Computed values

| compound | symmetry | case | functional | remark | result |
|---|---|---|---|---|---|
| the gas-phase dissociation MoOF3 → MoOF2 + F | - | - | CCSD(T)//ωB97X-D3(BJ) | not checked against measurements; some of this molecule's thresholds have a large triples correction | bond dissociation energy at 0 K 4.60 eV |
| a free-standing (101) film of 10 cation layers cut from tetragonal (P42/nmc) Hf0.5Zr0.5O2 | - | indexed on a 3.6 × 3.6 × 5.2 Å cell, Hf and Zr in alternate planes, bare | one-shot HSE06 on r²SCAN+rVV10 orbitals and geometries | this method missed its lab check; the k-mesh can miss a band edge | IE from the bulk valence band edge (two-face mean) 8.30 eV |
| In-doped SiGe (F-43m, 3.7×10²⁰ cm⁻³, 1.56% of Ge sites substituted) | - | ordered alloy, neutral dopants in a periodic supercell, undoped r2SCAN lattice parameters, without SOC | LAK on r²SCAN geometries | the same calculation in HSE06 missed its lab check | calculated change in the gap between the host-like VBM and CBM on doping -0.088 eV |
| a-InGaZnO4 (cooling rate 270 K/ps) | - | Ga atom (bonded to 4 O; to 5 O without the defect; 2.28 Å from the defect) at an O vacancy (charge +2; the missing O was bonded to 1 In, 2 Ga and 1 Zn; nearest metals Ga at 2.1 Å, In at 2.2 Å, Ga at 2.3 Å, Zn at 2.4 Å and Ga at 3.6 Å) | DFT (r2SCAN) | not checked against measurements; a learned potential made the glass; without the cell's charged background, about 0.2 eV higher per unit of positive charge; with the core hole its sign may differ | initial-state Ga 1s binding energy relative to the average for gallium in the defect-free film 0.38 eV; initial-state Ga 1s core-level binding energy shift relative to the same atom in the defect-free structure 0.47 eV |
| amorphous mixed oxide of indium, gallium and zinc in the atomic proportions 1:2:1 | - | 12 O atoms (those within 4 Å of the defect) at interstitial H (charge -1; as H on metal; nearest metals In at 1.8 Å, Ga at 2.2 Å, Ga at 2.7 Å, Zn at 3.1 Å and In at 3.1 Å) | DFT (r2SCAN) | not checked against measurements; a learned potential made the glass; usually not the lowest form at this charge; without the cell's charged background, about 0.2 eV higher per unit of positive charge | average initial-state O 1s core-level binding energy shift relative to the same atoms in the defect-free structure -0.14 eV |
| reaction Ru(C2H5)Cp(CO)2* → Ru(cyclo[CCHCHCHCH])(C2H5)(CO)2* + H* on Ru(0001) | - | - | harmonic transition-state theory on rev-vdW-DF2 | this method missed its lab check on barriers; a ligand is bound by another atom than usual | common logarithm of the rate constant of the back reaction in s⁻¹ per site, at 300 °C and unit coverages -3.2 |
| clean copper (111) versus OH-terminated amorphous HfO2 (6.7 OH/nm²) | - | initial uptake of MoO2Cl2 after the inhibitor 3-hexyne (100 Pa; a full layer wherever it stays), partial pressure of the precursor: 10 Pa | transition-state theory on optB88-vdW//r²SCAN+rVV10 (no better than guessing on published processes) | r2SCAN+rVV10 missed its lab check on sticking probabilities; first steps on ideal surfaces, not a film's selectivity; one patch of a glass that a learned potential made; the limits are for a further step that takes 1 s or no time; this approach missed its lab check on selectivity; uptake on Cu(111) is rough | lower bound on the orders of magnitude by which uptake is faster on Cu(111) than on HfO2 at 250 °C -5.7; lower bound on the orders of magnitude by which uptake is faster on Cu(111) than on HfO2 at 400 °C -8.2; lower bound on the orders of magnitude by which uptake is faster on Cu(111) than on HfO2 at 550 °C -9.6; upper limit of log10(R_Cu(111)/R_HfO2) for uptake at 250 °C 0.0; upper limit of log10(R_Cu(111)/R_HfO2) for uptake at 400 °C -0.1; upper limit of log10(R_Cu(111)/R_HfO2) for uptake at 550 °C -0.3 |
| the aqueous cleavage of the Si-O bond of SiF3-OGe(OH)3 (a cluster model of SiGe's oxide) by acid hydrolysis with H3O⁺ | - | 3 further explicit waters, etchant at 1 mol/L, associative path | ωB97M-V/C-PCM//B3LYP-D4 | this method missed its lab check; probably too high, as the hydronium must stay beside the bond | ΔG(isolated reactants → Si–O cleavage TS4) at 25 °C 80.0 kJ/mol; relative Gibbs energy of the post-reaction complex (25 °C, separated reactants as zero) 70.8 kJ/mol |
| [NbO(OH)2(H2O)3]⁺ cation in water | - | singlet with a distorted octahedral ligand arrangement | ωB97M-V/SMD//B3LYP-D4 with no outer waters | - | highest occupied MO energy -11.455 eV; lowest unoccupied MO energy (orbital may be spatially diffuse) 0.440 eV; solvation energy from a continuum solvent model -406.2 kJ/mol; dipole moment relative to the centre of mass 13.48 D |
| clean (111) facet of Cu | - | reaction HfI4 → HfI4* (between the inhibitors) at a full inhibitor layer of acetylacetone (enol) (bound by Hacac → C5H7O2* + ½ H2; 2.7 per nm²), supercell area 1.48 nm², p_gas = 10 Pa | transition-state theory on rev-vdW-DF2//r²SCAN+rVV10 | not checked against measurements; from a constrained structure, not a true saddle; the inhibitors move aside, over an unknown barrier; the top may be a constrained point on the way into the layer; with estimated vibrations | log10 of the site-normalized net reaction rate in s⁻¹ at 150 °C, with competing channels neglected -1.7; log10 of the site-normalized net reaction rate in s⁻¹ at 250 °C, with competing channels neglected -1.8; log10 of the site-normalized net reaction rate in s⁻¹ at 350 °C, with competing channels neglected -1.8 |
| orthorhombic LaNiIn4 | Cmcm | r2SCAN-optimized geometry with lattice parameters a < c < b | LAK + Boltzmann transport with a constant mean free path | not checked against measurements | relative resistivity change in a transverse magnetic field (orbital effect, averaged over three axes, B times mean free path of 100 T nm) 2.9 %; relative resistivity change in a transverse magnetic field (orbital effect, averaged over three axes, B times mean free path of 1000 T nm) 58 %; orbital magnetoresistance with field parallel to current (average of three axes, B times mean free path = 100 T nm) 1.5 %; orbital magnetoresistance with field parallel to current (average of three axes, B times mean free path = 1000 T nm) 21 % |
| the gas-phase dissociation NiHBr → NiBr + H | - | - | PBE0-D3(BJ)//ωB97X-D3(BJ) | not checked against measurements | bond dissociation energy at 0 K 2.31 eV |